Calculated properties

Task: estimate the r2SCAN+rVV10 with PBEsol's Born charges and ε∞ result for rutile-phase TiO2 with 1 substitutional Hf on the Ti sublattice per 8-formula-unit supercell ((110) film clamped to the lattice of MoO2, space group Cm, the ideal rutile cell's axes a ≤ b, single domain at 0 K and fixed strain) (remark: this method missed its lab check; for one orientation of the dopants; the cell is polar, so this may be a frozen ferroelectric's response; undoped rutile TiO2 comes out much too soft).
Answer: large-signal out-of-plane permittivity over ±1 MV/cm 71.6, field-induced polarization perpendicular to the film at 1 MV/cm 6.25 μC/cm2 and dielectric energy storage density under a field of 1 MV/cm perpendicular to the film 3.08 J/cm³

Q: What does B2GP-PLYP-D3(BJ)//ωB97X-D3(BJ) give for the gas-phase dissociative ionization e⁻ + Hf(NMe2)2(OiPr) → Hf(NMe2)2⁺ + OiPr + 2 e⁻ (remark: not checked against measurements)?
A: The thermochemical threshold at 0 K is 10.84 eV.

Task: estimate the optB86b-vdW on r2SCAN geometries result for diffusion of interstitial aluminum in N6Ta5 (P63/mcm, hexagonal) (remark: not checked against measurements; a lower path may be missing).
Answer: activation energy for migration within the (001) plane 3.57 eV, upper limit on the migration energy for diffusion in all three dimensions 9.62 eV and solution energy at the highest saddle point, relative to bulk Al 4.13 eV

Q: What does DFT (LDA) give for polar orthorhombic Hf0.5Zr0.5O2 with Ce substituting for 12.5% of the cations ((111) film at -2% biaxial strain, one quasi-random Hf14Zr14Ce4O64 cell, single domain, axis 1 the long one and 3 along the polarization as counted from fluorite) (remark: not checked against measurements)?
A: The piezoelectric stress coefficient e33 is -2.20 C/m2, the piezoelectric stress coefficient e31 is -0.64 C/m2, the piezoelectric stress coefficient e32 is -1.50 C/m2, the piezoelectric stress coefficient e15 is 0.05 C/m2 and the piezoelectric stress coefficient e24 is 0.91 C/m2.

Task: estimate the r2SCAN+rVV10//rev-vdW-DF2 result for *C2H4 → *CH2CH + *H on the N/Ti-terminated TiN(100) facet (remark: the same calculation in rev-vdW-DF2 missed its lab check).
Answer: activation energy from the adsorbed reactant 1.42 eV and transition-state energy relative to the gas-phase reactant 0.88 eV

Task: estimate the RPBE//rev-vdW-DF2 result for the reaction Ni(tmeda)Cl2* + H* → Ni(tmeda)Cl* + HCl* on Ni/Si-terminated NiSi(111) (tmeda: tetramethylethylenediamine) (remark: this method puts whole depositions too far uphill).
Answer: reaction energy relative to isolated adsorbed species, without coadsorbate interactions 0.01 eV

Q: What does DFT-PBEsol give for randomly distributed S_N substitutional defects in Ta2N (ditantalum nitride) (P-3m1, trigonal) (3.0 per 100 lattice sites, or 9% of the N sites)?
A: The electronic density of states at the Fermi energy, N(EF) is 0.41 states/(eV atom).

Q: What does rev-vdW-DF2//r2SCAN+rVV10 give for tetrakis(dimethylamido)hafnium adsorbed on a full inhibitor layer of 3-hexyne (bound by hexyne → C6H9* + ½ H2; 3.2 per nm²), less one molecule per cell, on clean ruthenium (0001) surface (1.57 nm² cell) (remark: not checked against measurements; a better pose may have been missed)?
A: The adsorption energy for molecular (undissociated) adsorption, negative if favourable is -0.58 eV.

Task: estimate the HISS result for hydrogen at an interstitial site next to a vacant oxygen site (H(i)–Va(O)) in bixbyite indium(III) oxide (net spin 1 μB at charge +2 and 0 μB at charge +1, in a metastable form at charge +2) (remark: one charge is never the lowest (negative U); the pair isn't bound at some charges; this method missed its lab check).
Answer: (2+/+) thermodynamic transition level above the valence band edge 2.03 eV and (2+/+) thermodynamic transition level below the conduction band edge 1.51 eV

Task: estimate the CCSD(T)//ωB97X-D3(BJ) result for dissociative electron capture by gaseous GeCl(OH)3 to give Ge(OH)3 + Cl⁻ (remark: not checked against measurements).
Answer: thermochemical threshold at 0 K 0.66 eV

Task: estimate the RPBE-D3//r2SCAN+rVV10 result for SiCl2 on bare TiO2 anatase (101) (coverage 0.86 per nm², intact) (remark: not checked against measurements; the gap nearly closes, so it's sensitive to the cell and method).
Answer: electronic adsorption energy ΔE_ads, exothermic negative -2.77 eV

Q: What does HSE06 ΔSCF on r2SCAN geometries give for a Zn atom (with a share of the trapped electrons; neighbours O at 1.93, 1.94 and 2.15 Å; nearest metal In at 2.64 Å; 1.76 Å from the defect) at an O vacancy holding one H (charge -1; as H on metal; the missing O was bonded to 2 In, 1 Ga and 1 Zn; nearest metals Zn at 1.8 Å, In at 1.8 Å, Zn at 2.5 Å, In at 2.7 Å and In at 3.5 Å) in amorphous In-Ga-Zn-O (In:Ga:Zn = 4:1:1) (remark: not checked against measurements; a learned potential made the glass; it may ionize in a larger cell; metals trap two of the electrons, and in HSE06 such forms are almost never as stable as charge +1; without the cell's charged background, about 0.2 eV higher per unit of positive charge)?
A: The Zn 2p chemical shift in binding energy, referenced to the average of all Zn sites in the defect-free film is -0.26 eV.

Task: estimate the HSE06 on r2SCAN geometries result for an O atom (bonded to 4 Zn at 1.97 to 2.02 Å) in amorphous In-Zn mixed oxide with a molar In-to-Zn ratio of 1:2 (defect-free, quenched sample 1) (remark: such values missed their lab check; a learned potential made the glass).
Answer: NQCC C_Q for ¹⁷O 2.73 MHz

Q: What does r2SCAN+rVV10 give for polar orthorhombic (Pca21) ZrO2 with Al on 6.25% of the cation sites, Ge on 3.12% of the cation sites and compensating vacancies on 1.56% of the O sites (stress-free, one quasi-random Zr29Al2GeO63 cell) (remark: the polar phase is strongly distorted)?
A: The cell volume divided by the number of cation sites is 33.48 Å3 and the ⟨δ_polar⟩ of the anions from fluorite sites is 0.194 Å.

Task: estimate the HISS result for O_i in amorphous InGaZnO4 with a low mass density of 5.24 g/cm³ (at a site where it rests at charge 0 as a peroxide ion, with O bonded to Ga at 1.86 Å, In at 2.18 Å, and O bonded to Zn at 2.02 Å, In at 2.18 Å) (remark: a learned potential made the glass; not checked against measurements, and a related check on crystals missed; one site in one model).
Answer: (0/2−) thermodynamic transition level below the conduction band edge 1.23 eV and (0/2−) thermodynamic transition level above the valence band edge 2.12 eV

Q: What does optB88-vdW//r2SCAN+rVV10 give for the reaction O-H* + InCp → O-In* + CpH (InCp = (cyclopentadienyl)indium) on amorphous Al2O3 with 7.2 OH per nm² (1.11 nm² cell) (remark: r2SCAN+rVV10 missed its lab check on barriers; one patch of a glass that a learned potential made; the adsorbed molecule has a nearly broken bond; the slab has a lower form)?
A: The activation barrier from the adsorbed state is 0.81 eV.

Q: What does r2SCAN on r2SCAN+rVV10 geometries give for a C atom (in C2F3O2; bonded to 3 F and C) of the adsorbed product of the step OH* + CF3COOH → O2CCF3* + H2O on hydroxylated wz-ZnO(0001) (5.6 μ-OH nm⁻²) (coverage 0.92 per nm²) (remark: the slab has an unscreened polarization field; the product may have lower forms)?
A: The ground-state partial charge on C from Bader analysis is 1.85 e.

Task: estimate the PBEsol on HSE06 geometries result for the model's 2 Si atoms bonded to three Si and one H in the Si in a stack of Al2O3/SiO2 gate stack on Si(001) (remark: atoms' shifts narrowly missed their lab check; one small model of the interface; the frozen core made Si's shifts 12% too large in test molecules).
Answer: average initial-state binding-energy shift ΔEB of the Si 2p level from its mean in the silicon interior -0.12 eV, initial-state Si 2p XPS shift (minimum, referenced to the average peak position inside the Si) -0.30 eV and maximum initial-state contribution to the Si 2p binding-energy shift relative to the average line in the Si interior 0.05 eV

Task: estimate the r2SCAN+rVV10 result for a free-standing (100) film of 6 cation layers cut from monoclinic (P21/c) HfO2 (with 3 H2O taken up on each face per 27 Å² cell) (remark: not checked against measurements; some molecules are loosely bound and turn easily; sensitive to the arrangement of H).
Answer: mean Bader charge of H2O bound to no cations (at the face with the lower vacuum level) 0.00 e

Task: estimate the DFT-r2SCAN result for an O atom (bonded to 2 In and 2 Zn; 3.85 Å from the defect) at interstitial H (charge -1; as a hydroxyl; nearest metals Zn at 2.5 Å, Zn at 2.5 Å, Zn at 2.6 Å, In at 2.7 Å and In at 2.7 Å) in amorphous In-Ga-Zn-O (In:Ga:Zn = 2:1:3) (remark: not checked against measurements; a learned potential made the glass; metals trap two of the electrons, and in HSE06 such forms are almost never as stable as charge +1; includes a lasting rearrangement of the glass; without the cell's charged background, about 0.2 eV higher per unit of positive charge; with the core hole its sign may differ).
Answer: initial-state O 1s binding energy relative to the average for oxygen in the defect-free film 0.07 eV and initial-state contribution to the O 1s binding energy shift, referenced to the same atom with no defect present -0.01 eV

Q: What does rev-vdW-DF2 give for a Ti monomer on bare TiC(100) (remark: the same calculation in r2SCAN+rVV10 missed its lab check on metal adatoms)?
A: The energy of adsorption from the free atom (negative for stable adsorption) is -4.199 eV.

Task: estimate the DFT-HSE06 result for a boron dopant on an oxygen site (B(O)) in wurtzite beryllium oxide (remark: the host's gap may be too narrow).
Answer: (2−/3−) thermodynamic transition level above the valence band edge 7.25 eV and (2−/3−) thermodynamic transition level below the conduction band edge 2.32 eV

Q: What does HSE06 ΔSCF on r2SCAN geometries give for Se on Si's site in diamond cubic Si (Fd-3m) (charge 0, atom: Si with 3 Si at 2.34 Å and 1 Se at 2.51 Å, 2.5 Å from the defect) (remark: such values missed their lab check; one k-point can split like atoms by about 0.3 eV; the frozen core may make Si's shifts 10 to 20% too large)?
A: The EB(Si 2p) − EB(Si 2p, perfect crystal) is 0.18 eV.

Q: What does DFT-r2SCAN give for slip by 1/3[11-20] on (0001) in VSi2 (P6222) (between atomic planes 2.11 Å apart)?
A: The magnitude of the slip vector is 4.529 Å.

Q: What does transition-state theory on optB88-vdW//r2SCAN+rVV10 give for dicarbonyl(cyclopentadienyl)(ethyl)ruthenium adsorbed on bare Pt(111) (1.07 nm² cell) (remark: not checked against measurements; its electronic state is in doubt)?
A: The activation energy of non-dissociative desorption at 250 °C (Arrhenius) is 2.11 eV, the lg(k_des/s⁻¹), molecular desorption, T = 150 °C is -5.8, the lg(k_des/s⁻¹), molecular desorption, T = 250 °C is -0.9, the lg(k_des/s⁻¹), molecular desorption, T = 350 °C is 2.3 and the lg(k_des/s⁻¹), molecular desorption, T = 450 °C is 4.6.

Q: What does r2SCAN+rVV10 give for the reaction AsH3(g) → AsH2* + H* (dissociative adsorption) at the two atoms of one dimer (bare Si and bare Si) on clean Si0.5Ge0.5(001) surface with (2×1) periodicity (2.46 nm² cell) (remark: one random arrangement of the alloy)?
A: The As-Si bond length of the newly formed bond in the product is 2.38 Å and the H-Si bond length of the newly formed bond in the product is 1.49 Å.

Q: What does r2SCAN ΔSCF give for a vacant oxygen site next to a phosphorus dopant on a silicon site (Va(O)–P(Si)) in alpha-quartz silica (charge +1, atom: O with 1 P at 1.56 Å and 1 Si at 1.69 Å, 1.6 Å from the defect) (remark: such values missed their lab check)?
A: The EB(O 1s) − EB(O 1s, perfect crystal) is 1.96 eV, the initial-state contribution to the O 1s core-level shift relative to the perfect crystal is 2.27 eV and the final-state contribution to the O 1s core-level shift relative to the perfect crystal is -0.31 eV.

Q: What does r2SCAN+rVV10//rev-vdW-DF2 give for adsorbed SiH3N(CH3)2 on Si-terminated C54-TiSi2(111) (remark: the same calculation in rev-vdW-DF2 missed its lab check; some starts fell apart, so it may be short-lived)?
A: The adsorbate binding energy (negative = attractive) is -1.10 eV and the ΔE_form (ref. CH4(g), NH3(g), SiH4(g), H2(g)) is 0.75 eV.

Q: What does DFT-r2SCAN give for an In atom (bonded to 6 O at 2.14 to 2.27 Å) in amorphous In-Ga-Zn oxide (In:Ga:Zn = 2:1:1) (defect-free, quenched sample 6) (remark: such values missed their lab check, which had only other elements; a learned potential made the glass)?
A: The ¹¹⁵In quadrupolar coupling constant C_Q is 98 MHz and the electric field gradient asymmetry parameter is 0.36.

Task: estimate the r2SCAN+rVV10 result for a free-standing (101) slab of polar orthorhombic (Pca21) ZrO2 with 8 cation layers (polar axis c, with 1 NH3 taken up on each face per 37 Å² cell) (remark: not checked against measurements; it may have no barrier to the lower form; only metastable).
Answer: mean bond distance to the cations for 2-coordinate OH on the negatively polarised face 2.22 Å and mean Bader charge on OH bonded to 2 cations at the negative polar face -0.70 e

Task: estimate the LC-ωPBE result for a Si dangling bond (backed by three Si, a centre of the Pb family) near the interface of SiO2 on Si0.75Ge0.25(110) strained to Si (0.9 Å into the Si0.75Ge0.25 from interface 1, total charge 0, reaction: Si• + HCl → Si-Cl + H) (remark: one path at one site in one model; the released atom ends up bonded, not free; not checked against measurements).
Answer: EIS − E(DB⁰) − E(HCl, gas) 1.13 eV, transition-state energy relative to the isolated neutral dangling bond and gas-phase HCl 1.51 eV and E(separated products) − E(separated reactants) 0.68 eV

Task: estimate the DFT-r2SCAN result for the jump of one matrix zirconium atom into an adjacent vacant zirconium site in ZrSi2 (zirconium disilicide) (Cmcm, orthorhombic) (3.64 Å jump with fractional vector 0, -0.21, -0.5) (remark: not checked against measurements; another atom leaves its site on the way).
Answer: saddle-point energy relative to the initial state 5.40 eV